DFT results

| formula | symmetry | system | functional | computed band gap [eV] |
|---|---|---|---|---|
| MgInAl | Imma, orthorhombic | - | HISS | 0.0 |
| GaAlBP3 | P3m1 | at 4 GPa | PBEsol | 0.6 |